According to DFT (PBEsol), ZrTi2HfO8 [Amm2, No. 38] has a Ti–neighbour distance averaged over the 8 closest atoms of 2.145 angstrom.